Calculated properties

According to r2SCAN+rVV10, the band of the rock of CH2 bonded to C and N (mixed with the rock of CH2 bonded to two C; the highest in wavenumber of 4 such; one mode per cell) at the reacting site after the step O-H* + SiMe3(NC4H8) → O-SiMe2(NC4H8)* + CH4 on OH-terminated α-cristobalite SiO2(101) with 4.9 single Si-OH groups per nm² (supercell cross-section 1.6 nm²) (remark: such values missed their lab check in r2SCAN+rVV10; the product may have lower forms) has a harmonic wavenumber of 1107 cm-1.